Formula, Space group, Method, Onset of direct absorption at 1 per μm [eV], Calculated onset above band gap [eV], Onset of direct absorption at 10 per μm [eV], Direct absorption at 589 nm [per μm], Efficiency of an ideal solar cell 0.5 μm thick by direct absorption [%]
monoclinic KGaS2, #15, r2SCAN shifted to the HSE06 gap, 3.99, 0.16, 4.53, 0.00, 0.0